Simulation summary

Calculations on WRuO5 (C2/c) with LAK (remark: doubtful: it includes the strain energy of another functional's geometry) yield a ΔHf of -1.69 eV atom⁻¹.